First-principles data

| Crystal | Space group | Theory | Result |
|---|---|---|---|
| La$_{4}$NaSe$_{5}$ | I4/m, No. 87 | r2SCAN+rVV10 | intraband plasma frequency 3.74 eV; rms band velocity at the Fermi level 6.21 ×10⁵ m/s; ρλ 22.5 ×10⁻¹⁶ Ω m²; smallest principal plasma frequency 3.26 eV; largest principal plasma frequency 4.54 eV; product of bulk resistivity and mean free path (ρ$_{0λ}$) along the optimal axis 15.4 ×10⁻¹⁶ Ω m² |
| Sc$_{6}$BSe$_{5}$ | C2/m, No. 12 | r2SCAN | intraband plasma frequency 3.47 eV; rms band velocity at the Fermi level 4.31 ×10⁵ m/s; ρλ 18.3 ×10⁻¹⁶ Ω m²; smallest principal plasma frequency 3.35 eV; largest principal plasma frequency 3.61 eV; product of bulk resistivity and mean free path (ρ$_{0λ}$) along the optimal axis 16.4 ×10⁻¹⁶ Ω m² |
| AuK$_{3}$I | P2$_{1}$/m, No. 11 | r2SCAN+rVV10 | intraband plasma frequency 1.79 eV; rms band velocity at the Fermi level 4.56 ×10⁵ m/s; ρλ 73.2 ×10⁻¹⁶ Ω m²; smallest principal plasma frequency 0.81 eV; largest principal plasma frequency 2.30 eV; product of bulk resistivity and mean free path (ρ$_{0λ}$) along the optimal axis 45.4 ×10⁻¹⁶ Ω m² |
| Ru$_{5}$ZrSc$_{2}$B$_{2}$ | P4/mbm, No. 127 | r2SCAN | intraband plasma frequency 3.59 eV; rms band velocity at the Fermi level 3.27 ×10⁵ m/s; ρλ 14.8 ×10⁻¹⁶ Ω m²; smallest principal plasma frequency 2.51 eV; largest principal plasma frequency 5.11 eV; product of bulk resistivity and mean free path (ρ$_{0λ}$) along the optimal axis 8.45 ×10⁻¹⁶ Ω m² |
| Ir$_{4}$InTe$_{8}$ | F$\bar{4}$3m, No. 216 | r2SCAN+rVV10 | intraband plasma frequency 1.31 eV; rms band velocity at the Fermi level 1.38 ×10⁵ m/s; ρλ 44.3 ×10⁻¹⁶ Ω m² |
| GaCuFeTi | F$\bar{4}$3m, No. 216 | r2SCAN | intraband plasma frequency 3.76 eV; rms band velocity at the Fermi level 3.54 ×10⁵ m/s; ρλ 13.2 ×10⁻¹⁶ Ω m² |
| MoSb2Se | P21/c | r2SCAN | intraband plasma frequency 1.39 eV; rms band velocity at the Fermi level 2.85 ×10⁵ m/s; ρλ 81.8 ×10⁻¹⁶ Ω m²; smallest principal plasma frequency 0.63 eV; largest principal plasma frequency 2.01 eV; product of bulk resistivity and mean free path (ρ$_{0λ}$) along the optimal axis 41.1 ×10⁻¹⁶ Ω m² |
| In$_{2}$Cs$_{2}$Cl$_{5}$ | Imma, No. 74 | r2SCAN+rVV10 | intraband plasma frequency 2.07 eV; rms band velocity at the Fermi level 7.97 ×10⁵ m/s; ρλ 92.5 ×10⁻¹⁶ Ω m²; smallest principal plasma frequency 0.94 eV; largest principal plasma frequency 2.48 eV; product of bulk resistivity and mean free path (ρ$_{0λ}$) along the optimal axis 64.8 ×10⁻¹⁶ Ω m² |
| Ti$_{2}$CBi | Pmmn, No. 59 | r2SCAN+rVV10 | intraband plasma frequency 3.29 eV; rms band velocity at the Fermi level 4.57 ×10⁵ m/s; ρλ 22.2 ×10⁻¹⁶ Ω m²; smallest principal plasma frequency 1.46 eV; largest principal plasma frequency 5.02 eV; product of bulk resistivity and mean free path (ρ$_{0λ}$) along the optimal axis 10.4 ×10⁻¹⁶ Ω m² |
| AgPd$_{7}$As$_{2}$ | I4/mmm, No. 139 | r2SCAN | intraband plasma frequency 4.34 eV; rms band velocity at the Fermi level 5.18 ×10⁵ m/s; ρλ 15.6 ×10⁻¹⁶ Ω m²; smallest principal plasma frequency 4.01 eV; largest principal plasma frequency 4.95 eV; product of bulk resistivity and mean free path (ρ$_{0λ}$) along the optimal axis 13.1 ×10⁻¹⁶ Ω m² |
| Zn$_{8}$MoTa$_{3}$ | P3m1, No. 156 | r2SCAN | intraband plasma frequency 3.18 eV; rms band velocity at the Fermi level 3.90 ×10⁵ m/s; ρλ 20.0 ×10⁻¹⁶ Ω m²; smallest principal plasma frequency 2.77 eV; largest principal plasma frequency 3.86 eV; product of bulk resistivity and mean free path (ρ$_{0λ}$) along the optimal axis 13.6 ×10⁻¹⁶ Ω m² |
| Y2Au2Bi | P4/mbm | r2SCAN+rVV10 | intraband plasma frequency 4.09 eV; rms band velocity at the Fermi level 5.80 ×10⁵ m/s; ρλ 18.1 ×10⁻¹⁶ Ω m²; smallest principal plasma frequency 3.15 eV; largest principal plasma frequency 5.51 eV; product of bulk resistivity and mean free path (ρ$_{0λ}$) along the optimal axis 9.69 ×10⁻¹⁶ Ω m² |
| AlNi$_{2}$P | P2$_{1}$/c, No. 14 | r2SCAN | intraband plasma frequency 3.74 eV; rms band velocity at the Fermi level 4.81 ×10⁵ m/s; ρλ 17.4 ×10⁻¹⁶ Ω m²; smallest principal plasma frequency 3.44 eV; largest principal plasma frequency 4.24 eV; product of bulk resistivity and mean free path (ρ$_{0λ}$) along the optimal axis 13.6 ×10⁻¹⁶ Ω m² |
| PtMgSi | Pnma, No. 62 | r2SCAN | intraband plasma frequency 4.77 eV; rms band velocity at the Fermi level 7.15 ×10⁵ m/s; ρλ 16.7 ×10⁻¹⁶ Ω m²; smallest principal plasma frequency 3.03 eV; largest principal plasma frequency 5.87 eV; product of bulk resistivity and mean free path (ρ$_{0λ}$) along the optimal axis 11.5 ×10⁻¹⁶ Ω m² |
| Sc5Mg4Zn | P4/mmm | r2SCAN | intraband plasma frequency 3.18 eV; rms band velocity at the Fermi level 3.09 ×10⁵ m/s; ρλ 16.8 ×10⁻¹⁶ Ω m²; smallest principal plasma frequency 2.91 eV; largest principal plasma frequency 3.31 eV; product of bulk resistivity and mean free path (ρ$_{0λ}$) along the optimal axis 15.2 ×10⁻¹⁶ Ω m² |
| MnWNb2 | P4/mmm | r2SCAN | intraband plasma frequency 5.43 eV; rms band velocity at the Fermi level 5.63 ×10⁵ m/s; ρλ 10.2 ×10⁻¹⁶ Ω m²; smallest principal plasma frequency 5.08 eV; largest principal plasma frequency 6.07 eV; product of bulk resistivity and mean free path (ρ$_{0λ}$) along the optimal axis 8.38 ×10⁻¹⁶ Ω m² |
| Mg$_{3}$Ce | Fm$\bar{3}$m, No. 225 | r2SCAN | intraband plasma frequency 3.47 eV; rms band velocity at the Fermi level 4.72 ×10⁵ m/s; ρλ 19.7 ×10⁻¹⁶ Ω m² |
| Ru$_{2}$Y$_{3}$Ge | P4/mmm, No. 123 | r2SCAN | intraband plasma frequency 4.72 eV; rms band velocity at the Fermi level 6.81 ×10⁵ m/s; ρλ 15.9 ×10⁻¹⁶ Ω m²; smallest principal plasma frequency 3.59 eV; largest principal plasma frequency 5.19 eV; product of bulk resistivity and mean free path (ρ$_{0λ}$) along the optimal axis 13.4 ×10⁻¹⁶ Ω m² |
| Sn$_{2}$InSr$_{2}$ | P4/mnc, No. 128 | r2SCAN | intraband plasma frequency 2.58 eV; rms band velocity at the Fermi level 5.76 ×10⁵ m/s; ρλ 46.3 ×10⁻¹⁶ Ω m²; smallest principal plasma frequency 1.10 eV; largest principal plasma frequency 3.06 eV; product of bulk resistivity and mean free path (ρ$_{0λ}$) along the optimal axis 33.7 ×10⁻¹⁶ Ω m² |
| VTa$_{2}$Te$_{6}$ | C2/m, No. 12 | r2SCAN+rVV10 | intraband plasma frequency 1.79 eV; rms band velocity at the Fermi level 3.64 ×10⁵ m/s; ρλ 60.6 ×10⁻¹⁶ Ω m²; smallest principal plasma frequency 0.60 eV; largest principal plasma frequency 2.67 eV; product of bulk resistivity and mean free path (ρ$_{0λ}$) along the optimal axis 28.4 ×10⁻¹⁶ Ω m² |
| Zn$_{3}$Pt$_{4}$Sr$_{2}$Si | P$\bar{4}$m2, No. 115 | r2SCAN | intraband plasma frequency 4.48 eV; rms band velocity at the Fermi level 5.82 ×10⁵ m/s; ρλ 15.4 ×10⁻¹⁶ Ω m²; smallest principal plasma frequency 2.84 eV; largest principal plasma frequency 5.10 eV; product of bulk resistivity and mean free path (ρ$_{0λ}$) along the optimal axis 12.1 ×10⁻¹⁶ Ω m² |
| Sc2Pd3Si | P63/mmc | r2SCAN | intraband plasma frequency 3.10 eV; rms band velocity at the Fermi level 3.61 ×10⁵ m/s; ρλ 20.4 ×10⁻¹⁶ Ω m²; smallest principal plasma frequency 2.39 eV; largest principal plasma frequency 4.17 eV; product of bulk resistivity and mean free path (ρ$_{0λ}$) along the optimal axis 13.7 ×10⁻¹⁶ Ω m² |
| Sn$_{2}$La$_{3}$Ge$_{2}$ | Immm, No. 71 | r2SCAN | intraband plasma frequency 2.57 eV; rms band velocity at the Fermi level 3.96 ×10⁵ m/s; ρλ 32.1 ×10⁻¹⁶ Ω m²; smallest principal plasma frequency 1.84 eV; largest principal plasma frequency 3.36 eV; product of bulk resistivity and mean free path (ρ$_{0λ}$) along the optimal axis 18.9 ×10⁻¹⁶ Ω m² |
| AlZn$_{2}$Au$_{2}$MgSc$_{2}$ | P$\bar{4}$m2, No. 115 | r2SCAN | intraband plasma frequency 4.82 eV; rms band velocity at the Fermi level 7.56 ×10⁵ m/s; ρλ 17.2 ×10⁻¹⁶ Ω m²; smallest principal plasma frequency 4.45 eV; largest principal plasma frequency 5.00 eV; product of bulk resistivity and mean free path (ρ$_{0λ}$) along the optimal axis 16.0 ×10⁻¹⁶ Ω m² |